NiB/3C-SiC(001) by r²SCAN with HSE06 band edges (remark: this method failed its lab check) → φBn 0.55 eV, φBp 1.68 eV
4H-SiC(0001̄)/TiC(111) heterointerface with W atoms occupying Ti sites, incorporated dose: 3.05x10^14 at/cm2 by r2SCAN (remark: the cell has a built-in field; an idealized interface; this method failed its lab check on Si and Ge) → electron injection barrier at the contact 0.54 eV, ΦBp 2.06 eV
Pb(111) in contact with Sr-terminated orthorhombic perovskite-type SrHfO₃(101) by r²SCAN+rVV10 → separation between the metal and substrate slabs 2.93 angstrom
a-Al₂O₃/crystalline NbTc interface, interfacial oxygen 4.5 nm⁻² by r²SCAN with HSE06 band edges (remark: a learned potential made the glass; doubtful) → φBp 4.087 eV
monoclinic BeP₂(110)/rhombohedral Sr₂NI(112̄0) stack by r²SCAN+rVV10 → interface separation energy 1.28 J/m², shortest interfacial contact distance 1.70 angstrom, interfacial dipole 2.93 eV
In0.75Al0.0625Ga0.1875As0.6875P0.3125/InAs0.125P0.875 on InP(001) by HSE06 + spin-orbit coupling → conduction band step from In₀.₇₅Al₀.₀₆₂₅Ga₀.₁₈₇₅As₀.₆₈₇₅P₀.₃₁₂₅ to InAs₀.₁₂₅P₀.₈₇₅ 0.135 eV, valence band step from InAs₀.₁₂₅P₀.₈₇₅ to In₀.₇₅Al₀.₀₆₂₅Ga₀.₁₈₇₅As₀.₆₈₇₅P₀.₃₁₂₅ 0.238 eV, calculated band gap Eg of In₀.₇₅Al₀.₀₆₂₅Ga₀.₁₈₇₅As₀.₆₈₇₅P₀.₃₁₂₅ 0.861 eV, calculated band gap Eg of InAs₀.₁₂₅P₀.₈₇₅ 1.234 eV
a-SiO₂/Pt₃Zn interface by r2SCAN (remark: a learned potential made the glass) → effective workfunction Φ_eff 4.696 eV, work function of the separated electrode 4.996 eV, work per unit area to separate the interface without relaxation 0.401 J/m²
tetragonal Hf₃Ge(100)/tetragonal CaMoO₄(001) stack by r²SCAN+rVV10 → shortest interfacial contact distance 2.01 angstrom, interfacial dipole -0.41 eV